cubic Ta (Im-3m), Ar interstitial defect (Ar_i), most favorable position, Ar 6-fold coordinated by Ta | DFT (r2SCAN) | Ar vibrational energy ħω (lowest of three modes, frozen host lattice) 27 meV | energy quantum of the second-highest of the three localised argon vibrations with the host held fixed 27 meV | highest vibrational mode energy ħω of Ar (host atoms fixed) 55 meV